First-principles data

Q: What does DFT-r2SCAN give for CrV₃B₂ (space group Fmm2, No. 42)?
A: The energy of formation is -0.5 eV per atom.

Task: estimate the DFT-PBEsol result for Sb₂SeSTe (space group Cc, No. 9).
Answer: lowest optical phonon at the zone centre (negative if imaginary) 44.81 cm⁻¹

Q: What does PET-OMAD-S (machine-learned potential) give for Mg3Hf4Zr2 (space group P-1)?
A: The energy of formation is 0.1 eV per atom.

Q: What does DFT-PBEsol give for Al₂Co₃Ti (space group P4/mmm, No. 123)?
A: The net moment is 0.1 μB per atom.

Q: What does PBEsol+SOC give for VNbCSn (space group P3̄m1, No. 164)?
A: The density of states within about 0.2 eV of the Fermi level is 0.573 states/eV per atom.

Task: estimate the r2SCAN+rVV10 result for CuNi₂PdSc₄ (space group R3̄m, No. 166) (+1% isotropic strain within the (101̄0) plane).
Answer: density of states within about 0.2 eV of the Fermi level 0.617 states/eV per atom, energy relative to the unstrained cell 1.937 meV/atom and mean in-plane stress, positive in tension 1.806 GPa

Task: estimate the DFT-PBEsol result for ZnCu₂GeSe₃Te (space group Cm, No. 8) (at the lattice parameters of Cu₂CdGeSe₃Te).
Answer: density of states within about 0.2 eV of the Fermi level 0.097 states/eV per atom

Q: What does PET-OMat-S (machine-learned potential) give for BaCaMgTe3 (space group Cmcm) (-3% biaxial strain in the (100) plane)?
A: The energy relative to the unstrained cell is 8.440 meV/atom and the mean in-plane stress, positive in tension is -1.333 GPa.

Q: What does DFT-PBEsol give for CdBaS₂O₈ (space group R3̄, No. 148) (at the lattice parameters of BaMgS₂O₈)?
A: The static permittivity is 8.

Q: What does DFT-HSE06 give for V₂MoC₂ (space group R3̄m, No. 166)?
A: The computed band gap is 0.0 eV.

Q: What does DFT-PBEsol give for Rb3AuC4N4 (space group R3c)?
A: The volume is 22 Å³ per atom.

Task: estimate the DFT-HSE06 result for LuZnRbBr₆ (space group P312, No. 149).
Answer: bulk modulus 14 GPa

Q: What does PBEsol+DMFT give for SnTiS₂Te₂ (space group P3m1, No. 156) (at the lattice parameters of ZrSnS₂Te₂)?
A: The largest lasting moment of a d shell in the paramagnet is 0.050 μB, the largest instantaneous moment of a d shell is 1.470 μB and the mass enhancement of the quasiparticles is 1.029.

Q: What does DFT-PBEsol give for In₂Ga₂BN₅ (space group Imm2, No. 44)?
A: The hole mass (harmonic mean over directions) is 0.259 m_e.

Task: estimate the DFT (LDA) result for InScSb₂S₆ (space group R3m, No. 160).
Answer: computed band gap 0.7 eV

Q: What does PET-OMat-S (machine-learned potential) give for BiSnIn₂Ni (space group P3m1, No. 156)?
A: The elastic constant C44 is 22.15 GPa, the Poisson's ratio (Hill average) is 0.359, the longitudinal speed of sound in a polycrystal is 2.894 km/s, the transverse speed of sound in a polycrystal is 1.356 km/s and the elastic Debye temperature is 154.4 K.

Q: What does r2SCAN+rVV10 give for Pt₂HfS₃Se₃ (space group P3m1, No. 156)?
A: The computed band gap is 0.6 eV.

Q: What does DFT-PBEsol give for BiScO₃ (space group Cc, No. 9)?
A: The shortest distance from Bi to its first shell of neighbours is 2.189 Å and the longest distance from Bi to its first shell of neighbours is 2.466 Å.

Q: What does DFT-PBEsol give for ZnCaSi₂N₄ (space group I4̄, No. 82)?
A: The static permittivity is 12.

Q: What does DFT-r2SCAN give for Ga₂ZnAuLa (space group I4̄m2, No. 119)?
A: The volume is 20 Å³ per atom.

Task: estimate the DFT-PBEsol result for Ga₆P₂As₃Sb (space group P4̄m2, No. 115) (remark: without LO-TO splitting).
Answer: top optical phonon 351 cm⁻¹

Task: estimate the PET-OMat-S+D3(BJ) (machine-learned potential) result for rhombohedral NbLiO₃ (space group R3c, No. 161) (+0.5% isotropic strain within the (0001) plane).
Answer: energy relative to the unstrained cell 0.348 meV/atom and mean in-plane stress, positive in tension 1.041 GPa

Task: estimate the r2SCAN+rVV10 result for Pt₂NbS₃Se₃ (space group P3m1, No. 156).
Answer: energy of formation -0.6 eV per atom

Q: What does vdW-DF-C09 give for Nb₂Li₄TlKS₈ (space group Pm, No. 6)?
A: The computed band gap is 2.2 eV.